DFT results

HSE06 predicts that monoclinic PbUV₂O₉ in P2₁/c, No. 14 has a calculated lowest direct bandgap of 3.95 eV, a calculated Eg (with SOC) of 3.71 eV and a calculated Eg^dir (with SOC) of 3.72 eV.
HSE06 predicts that hexagonal KLiS in P6₃/mmc, No. 194 has a calculated lowest direct bandgap of 3.83 eV and a calculated Eg (with SOC) of 3.81 eV.
HSE06 predicts that monoclinic Ca₂SmTaO₆ in Pc, No. 7 (remark: 4f levels left out) has a calculated lowest direct bandgap of 6.13 eV, a calculated Eg (with SOC) of 5.97 eV and a calculated Eg^dir (with SOC) of 6.02 eV.
HSE06 predicts that monoclinic YAl₃O₆ in C2/c, No. 15 has a calculated lowest direct bandgap of 6.54 eV and a calculated Eg (with SOC) of 6.25 eV.
HSE06 predicts that defect chalcopyrite zinc gallium selenide has a calculated lowest direct bandgap of 2.52 eV, a calculated Eg (with SOC) of 2.37 eV and a calculated Eg^dir (with SOC) of 2.37 eV. In the lab, ZnGa2Se4 (I-4) shows a band gap of 2.2 eV (defect chalcopyrite, 298 K, approximate).
HSE06 predicts that triclinic Co₂Mn₃Cr(PO₄)₆ in P1, No. 1 has a calculated lowest direct bandgap of 2.15 eV.
HSE06 gives monoclinic KCo₂ScF₈ in C2/m, No. 12 a calculated lowest direct bandgap of 5.38 eV.
HSE06 gives monoclinic HgSnGeO₅ in C2/c, No. 15 a calculated lowest direct bandgap of 2.94 eV, a calculated Eg (with SOC) of 2.68 eV and a calculated Eg^dir (with SOC) of 2.89 eV.
r2SCAN+rVV10 gives orthorhombic Tl₃AtBr₂ in Immm, No. 71 a calculated lowest direct bandgap of 1.90 eV, a calculated Eg (with SOC) of 1.46 eV and a calculated Eg^dir (with SOC) of 1.48 eV.
r2SCAN+rVV10 gives cubic ammonium hexachloropalladate(IV) in Fm3̄m, No. 225 a calculated lowest direct bandgap of 1.22 eV.
GW (G₀W₀@r2SCAN) predicts that orthorhombic Ba₂MoO₅ in Pna2₁, No. 33 has a calculated lowest direct bandgap of 4.61 eV, a Z factor at the valence band edge of 0.74, a Z_CBM of 0.79, a calculated Eg (with SOC) of 4.61 eV and a calculated Eg^dir (with SOC) of 4.61 eV.
HSE06 predicts that trigonal AgNiScF₆ in P3̄1c, No. 163 has a calculated lowest direct bandgap of 4.99 eV.